{"formula": "PdW2Ta", "sg": "P4/nmm", "case": "(0 0 1) surface", "xc": "r²SCAN", "remark": "on (001), O next to Pd, H to Pd and Ta", "r2SCAN H2O(g) dissociative chemisorption barrier [eV]": 0.45, "dissociation barrier of adsorbed H2O (r2SCAN) [eV]": 0.94, "TS energy for H2O bond scission calculated with the r2SCAN meta-GGA [eV]": 0.45}